First-principles data

LC-ωPBE-D3(BJ)/SMD//B3LYP-D4 run on NH3-assisted hydrolysis of the Si–N bond in the silicon nitride cluster model Si(NH2)F2-NHSiH3 in aqueous solution, microsolvated by 3 extra waters, 1 mol/L etchant, associative route (remark: this method missed its lab check; ωB97M-V's Si-N barriers are far below those from measured etch rates) finished: Gibbs energy barrier at 25 °C (largest rise from the reactants or any minimum reached first) = 43.2 kJ/mol, log10 of the Eyring rate per bond in s⁻¹ (25 °C, 1 mol/L of etchant) = 5.2
r2SCAN+rVV10 run on otherwise clean Si(001)-2×1 with a top layer of Ge, reaction C3H7* → H* + C3H6(g) (β-hydride elimination; the group's β H atom goes to a surface Ge atom that is two bonds from its site) at the two atoms of one dimer (Ge-C3H7 and Ge-H), cell area 2.36 nm² (remark: not checked against measurements; a spin crossing wasn't calculated; a state with two lone dangling bonds may have a lower, spin-polarized form) finished: activation barrier = 1.55 eV, reverse barrier (from the adsorbed products) = 0.49 eV, overall barrier (largest rise from any state to a later one, desorption included) = 1.87 eV
PBEsol at r2SCAN's lattice run on wurtzite zinc oxide [P6_3mc, no. 186], Al–vacancy complex (Al_Zn–Vac_Zn), charge -1, C1 symmetry, local vibrational mode: the 3rd highest of 7 found about its light atoms (remark: its lab check passed, but had no case like this; the defect has a further local mode, which wasn't calculated) finished: harmonic wavenumber = 648 cm-1
r2SCAN on r2SCAN+rVV10 geometries run on hydroxylated (-111) face of monoclinic-phase ZrO2 bearing 4.5 bridging OH groups per square nanometer, Cl atom (bonded to Mo, and to Zr of the surface; one of 2 alike) of intact adsorbed MoOCl4, coverage 0.75 × 10¹⁴ cm⁻² (remark: a bond of the surface opens) finished: Bader charge of Cl (ground state) = -0.66 e, Bader charge of Cl (with the core hole, counting its charge) = 0.03 e, adsorbate's gain of Bader electrons with the core hole (which overstates the charge transfer) = 0.21, range of the initial-state Cl 2p3/2 shifts over the like atoms (highest less lowest) = 0.35 eV
r2SCAN run on amorphous InGaZnO_x (In/Ga/Zn molar ratio 2/1/3), Zn atom (neighbours O at 1.98, 2.02, 2.05 and 2.36 Å; H at 1.72 Å; nearest metal Zn at 2.93 Å; 1.72 Å from the defect) at two interstitial H from a split H2 (charge 0; as one H on metal and a hydroxyl; the metals nearest to either H are Zn at 1.7 Å, Zn at 1.8 Å, Zn at 2.2 Å, In at 2.6 Å and In at 2.8 Å) (remark: such values missed their lab check; a learned potential made the glass) finished: quadrupole coupling C_Q of ⁶⁷Zn = -7.2 MHz, field-gradient asymmetry η = 0.46
optB86b-vdW run on bilayer of PtSSe (S-Pt-Se from the bottom) on PtSSe (Se-Pt-S from the bottom) in AcB AcB stacking, site letters run upward through the stack, cations lowercase and anions uppercase (remark: not checked against measurements; sensitive to the choice of valence shells) finished: energy relative to AcB CbA stacking = -80.80 meV per unit cell, interlayer spacing between the facing atomic planes = 2.364 Å
TASK on r2SCAN geometries run on Sr-doped InGaZnO4 (R3m, 11.1% of Zn sites substituted, 1.4×10²¹ cm⁻³), periodically doped crystal, Ga and Zn segregated by layer, neutral dopants, cell held at the pristine r2SCAN size and shape, no spin-orbit interaction (remark: not checked against measurements) finished: dopant scattering potential for electrons (rms matrix element times cell volume, between states 0.73 Å⁻¹ apart and 1.51 eV from the band edge) = 29 eV Å³
r2SCAN on HSE06 geometries run on HfZrO4 [Pc], Sr on Hf's site next to interstitial H, polar orthorhombic phase, Hf and Zr in alternate (001) planes, charge 0, spin 1/2, about C1 symmetry, nucleus: Hf with 7 O at 2.03 to 2.25 Å, 2.09 Å from the atom with the most spin (remark: this charge is never the stable one; the isotropic part lacks core polarization) finished: isotropic ¹⁷⁷Hf hyperfine coupling a = -22.7 MHz, axial ¹⁷⁷Hf hyperfine coupling b (A∥ = a + 2b) = -0.82 MHz
r2SCAN+rVV10 run on bare r-TiO2(110) (rutile phase), surface O atom (bonded to 2 Ti, and to In of the adsorbate; level with the adsorbate-free surface's top heavy atom; one of 2 alike) beside the adsorbed product of the step InMe3 → InMe2* + Me*, coverage 0.87 × 10¹⁴ cm⁻² (remark: the product may have lower forms) finished: shortest bond length O-Ti = 1.87 Å, longest bond length O-Ti = 1.96 Å, bond length O-In (to the adsorbate) = 2.24 Å
optB88-vdW//rev-vdW-DF2 run on HCOO adsorbed on Ru(0001) precovered with 1.3 dmpd per nm², 1.59 nm² cell, dmpd: 2,4-dimethylpentadienyl (remark: the same calculation in rev-vdW-DF2 missed its lab check on clean surfaces) finished: formation energy (against H2O(g), CH4(g) and H2(g)) = 0.43 eV
ωB97X-D3(BJ) run on transition state of the gas-phase protolysis Ti(N(CH3)2)4 + CH3CH(CH3)OH → Ti(CH3CH(CH3)O)(N(CH3)2)3 + HN(CH3)2, reaction path with 2S+1 = 1 finished: magnitude of the imaginary frequency = 604 cm-1, total Hirshfeld charge on the first reactant's atoms = -0.02 e
RPBE//rev-vdW-DF2 run on surface reaction BHF_ads → BH_ads + F_ads on single-crystal Ir(100) finished: activation barrier from the adsorbed reactant = 0.85 eV
PBEsol + Landauer transport run on Ru at the Σ9 (221)[1-10] symmetric tilt grain boundary in fcc Rh, substituting for Rh, 1.15 solute atoms per nm² (remark: the same calculation in r2SCAN missed its lab check on pure metals' clean boundaries; may not be converged) finished: specific resistance added to the clean boundary's = 0.018 fΩ m², specific resistance = 0.425 fΩ m², mean electron reflection probability = 48.8 %, Landauer conductance per area = 1.148 ×10¹⁵ S/m²
DD-r2SCAN run on 4H-silicon carbide, Be–Ti complex (Be_Si–Ti_Si), first defect on the hexagonal (h) and second on the cubic (k) Si site, net magnetic moment 2 μB when the charge is 0 and 1 μB when it is -1 (remark: the spin is unsure; such values missed their lab check) finished: relaxation energy (charge 0, from the geometry of charge -1) = 0.34 eV, Huang Rhys factor (charge 0, from the geometry of charge -1) = 6.5, effective phonon energy (charge 0, along the 0/-1 configuration coordinate) = 44 meV, relaxation energy (charge -1, from the geometry of charge 0) = 0.55 eV, Huang Rhys factor (charge -1, from the geometry of charge 0) = 7.2, effective phonon energy (charge -1, along the 0/-1 configuration coordinate) = 72 meV
binary-encounter-Bethe (BEB) theory on Hartree-Fock orbitals with an ωB97M-V threshold run on gaseous Zr(vinyl)(NMe2)3, name: tris(dimethylamido)(vinyl)zirconium (remark: not checked against measurements) finished: electron-impact ionization rate coefficient (Maxwellian electrons, kT = 2 eV) = 1.4e-15 m³/s, electron-impact ionization rate coefficient (Maxwellian electrons, kT = 3 eV) = 8.8e-15 m³/s, electron-impact ionization rate coefficient (Maxwellian electrons, kT = 5 eV) = 4.9e-14 m³/s, electron-impact ionization rate coefficient (Maxwellian electrons, kT = 10 eV) = 2.3e-13 m³/s
HSE06 on r2SCAN+rVV10 geometries run on polar Pca2₁ HfO2 containing La on 6.25% of cation sites together with compensating O-site vacancies on 1.56% of O sites, (111) thin film, in-plane biaxial strain -1%, one Hf30La2O63 quasirandom supercell, homogeneous ferroelectric switching along the Pbcm path in which O²⁻ penetrates the cation planes finished: theoretical band gap (at the transition state) = 4.97 eV